{"formula": "gaseous VCpF⁻", "case": "quintet, anion of: (cyclopentadienyl)fluorovanadium", "xc": "PBE0-D3(BJ)//ωB97X-D3(BJ)", "remark": "the triplet is spin-contaminated, so the true gap may differ much; a ground state's spin is unsure; the ion is at best metastable", "electronic energy difference (triplet minus quintet) [eV]": 0.06}